First-principles data

According to HSE06, tetragonal Pb3Ti2SnO9 (#99) (-0.8% (001) biaxial strain) has a computed lowest direct bandgap of 3.657 eV.

At the rVV10 level, GaAlNP (Pmm2) (+1% biaxial strain in the (010) plane) (remark: doubtful) shows an average DOS within approximately ±0.2 eV of the Fermi level of 0.032 states/eV per atom.

According to LDA (VWN), Ni2MnSn (Fm-3m) (on the lattice of Ni2MnGa) has an average DOS within approximately ±0.2 eV of the Fermi level of 0.678 states/eV per atom, an average band velocity magnitude at E_F of 4.108 10⁵ m/s, a spin polarization near the Fermi level of -30.61 % and a largest atomic spin magnetic moment of 3.151 Bohr magnetons.

At the r²SCAN+rVV10 level, rhombohedral WHfCSi (#160) (using the WTiCSi cell parameters) shows an average DOS within approximately ±0.2 eV of the Fermi level of 0.480 states/eV per atom and an average band velocity magnitude at E_F of 4.246 10⁵ m/s.

At the BLYP level, Co2Ag2Al3 (Cm) shows an average DOS within approximately ±0.2 eV of the Fermi level of 0.482 states/eV per atom.

According to r2SCAN, cubic K3Bi has a cell length a of 8.607 Å, a density of 3.398 g/cm^3, an average nearest-neighbour interatomic distance of 3.727 Å, a minimum first-shell distance around Bi of 3.727 Å and a longest Bi bond length in the first coordination shell of 3.727 Å. In the lab, K3Bi (Fm-3m) shows a = 8.805 Å (BiF3 type). In the lab, K3Bi (hexagonal, P63/mmc) shows a density of 2.98 g/cm³ (calculated density).

According to MACE-MPA-0 (machine-learned potential), CaPbSn2O6 (P4/mmm) has a second-order elastic constant C44 of 71.86 GPa, a Voigt-Reuss-Hill Poisson ratio ν_VRH of 0.270, a longitudinal wave speed c_L in a polycrystal of 6.030 km/s, an aggregate shear-wave velocity V_S of 3.387 km/s and an elastic-constant Debye temperature T_D of 469.4 K.

At the MACE-MPA-0 (machine-learned potential) level, hexagonal V2InC (#194) (under uniaxial strain of -1.5% in the [1-100] direction) shows a strain energy of 2.161 meV/atom and a uniaxial stress (tension positive) of -3.423 GPa.